First-principles data

BEEF-vdW on rev-vdW-DF2 geometries gives an ordered monolayer of the phosphonic acid C10H6F17O3P (R-PO(OH)2 → RPO3* + H2, R = 1H,1H,2H,2H-perfluorodecyl) on clean copper (100) surface (3.16 molecules per nm², 1 per cell) (remark: this kind of calculation missed its lab check; such changes were mostly too negative) a work function change upon coating of 1.87 eV. PBEsol at r2SCAN's lattice gives the C_O-K_i complex in quartz (silica) [P3_221] (charge +2, C1 symmetry, local vibrational mode: the only one, in a phonon gap) (remark: its lab check passed, but had no case like this; may lie within the host's longitudinal optical band) a harmonic vibrational frequency of 895 cm⁻¹. r2SCAN ΔSCF on r2SCAN+rVV10 geometries gives a Ru atom (bonded to 8 C, and to 3 Ru of the surface) of intact adsorbed (benzene)(1,3-cyclohexadiene)ruthenium on bare Ru(0001) surface (coverage 0.99 per nm²) (remark: its lab check passed, but had no case like this; partly dissociated, with a bond stretched by over 18%; at best metastable, as a reacted form is lower; less sure for a transition metal in a compound) a Ru 3d5/2 BE (vs. E_F, one-point calibration to experiment) of 280.04 eV, a XPS chemical shift of Ru 3d5/2 from the substrate component of 0.04 eV, a Ru 3d5/2 BE shift from the substrate line (initial-state part only) of -0.29 eV and a screening component of the substrate-referenced ruthenium 3d5/2 binding-energy shift of 0.33 eV. r2SCAN+rVV10//rev-vdW-DF2 gives the reaction Mo(HN(CH3)2)(N(CH3)2)(NH)* → Mo(N(CH3)2)(NH)* + HN(CH3)2* on Mo/N-terminated β-Mo2N(001) (remark: this method puts whole depositions too far uphill) a ΔE of reaction with adsorbates at infinite separation of -0.25 eV. r²SCAN gives ordinary oxygen site in the vicinity of the interface of amorphous HfO2 on amorphous InGaZn4O7 (0.2 Å into the amorphous HfO2 from interface 1, total charge +1, reaction: O-H → H on another O, sought towards the channel's middle) (remark: one path at one site in one model; not checked against measurements) a barrier for the forward reaction of 0.39 eV, a reverse activation energy of 0.34 eV and an energy change of the reaction (products minus reactants) of 0.05 eV. GGA-PBEsol gives Au5 cluster adsorbed on monolayer WS2 (lowest form found, unreacted with the surface) (remark: the same calculation in r2SCAN+rVV10 missed its lab check) a per-atom dissociation energy of the supported cluster into isolated adatoms of 1.42 eV, an E_(N−1) + E_1 − E_N (adsorbed clusters and isolated adatom) of 1.51 eV, a formation energy per metal atom (reference: bulk metal) of 1.41 eV, an E_bind per atom, free-atom reference (positive = stable) of 2.32 eV and a splitting energy into 3-atom + 2-atom adsorbed clusters of 1.54 eV. r2SCAN+rVV10 predicts that AlCl3 on clean NiSi(010) (Pnma setting, b the shortest axis) (coverage 0.89 per nm², intact) (remark: the thin slab distorts; the surface is metastable, as it has a lower form) has an E_def(surface) of 0.20 eV, an adsorbate deformation energy of 1.76 eV, an adsorbate-surface interaction energy E_int at the adsorbed geometry of -4.21 eV, a nonlocal dispersion component of E_ads of -0.42 eV, a ZPE change on adsorption of 0.02 eV and a highest adsorbate harmonic frequency of 545 cm⁻¹. r2SCAN+rVV10 gives one N2 molecule on free-standing monolayer h-BN with a ten-atom hole (two fused rings) whose 8 rim atoms each carry one H (the relaxed defect's two sides differ, and one is called the upper, at the transition state for passing through) (remark: within the noise) a 3rd largest harmonic wavenumber from the guest-only partial Hessian (sheet fixed) of 94 cm⁻¹, an adsorbate harmonic frequency with the sheet frozen (4th highest mode) of 85 cm⁻¹, a harmonic wavenumber of the guest with the sheet held still (5th highest mode, negative if imaginary) of -16 cm-1 and an imaginary wavenumber of the unstable mode along the path with the membrane kept stationary of 62 cm⁻¹.